{"formula": "CuSbSiTe4", "sg": "I-4", "xc": "r²SCAN", "density [g/cm³]": 5.123, "mean distance to the nearest neighbour [Å]": 2.607, "lattice constant a [Å]": 6.583, "lattice constant c [Å]": 10.83, "mean distance from the Sb site to its 4 nearest neighbours [Å]": 3.018}
{"formula": "ordered Ba0.5Sr0.5FeN3", "sg": "Fm-3m", "xc": "WC", "remark": "doubtful: it includes the strain energy of another functional's geometry", "energy of formation [eV/atom]": 0.3}